DFT results

* Ba₆IrO₂ [C2/c], (100) facet, 2 Ba termination above Ba: r2SCAN+rVV10 cleavage energy 28.3 meV/Å², tensile surface stress averaged over directions 0.1 N/m
* Zn₂TiO₄ [Imma], (001) facet, Ti₂O₄ termination above Zn, from the bulk band edges: HSE06 electron affinity 3.88 eV
* BaAgSF [P4/nmm], K on Ba's site: r2SCAN with HSE06 band edges transition level above valence band (0/-1) 0.07 eV, transition level below conduction band (0/-1) 2.45 eV
* B₀.₉₂₃Al₀.₀₇₇As [F-43m], random solid solution: r2SCAN volume 14.3 Å³/atom
* rutile GeO2 [P42/mnm], Ga on Ge's site next to interstitial H: HSE06 net spin moment (charge 0) 0 μB
* Ta₂IrTe₆ [C2/m]: r2SCAN+rVV10 volume 26.6 Å³/atom
* BaSn₂O₃ [C2/c], cobalt substitutional on tin (Co(Sn)): r2SCAN with HSE06 band edges (remark: further charges may be stable) zero phonon line (hole capture at charge -1) 1.43 eV, relaxation energy (hole capture at charge -1) 0.61 eV, mean phonon energy (hole capture at charge -1) 49 meV, lower bound on the Huang Rhys factor (hole capture at charge -1) 12.5, classical barrier to nonradiative capture (hole capture at charge -1) 0.28 eV, emission peak if radiative (hole capture at charge -1) 0.83 eV
* K2NiZr2F12·6H2O [P21/c], (100) surface, ending in F over H, from the bulk band edges: HSE06 ionization potential 7.89 eV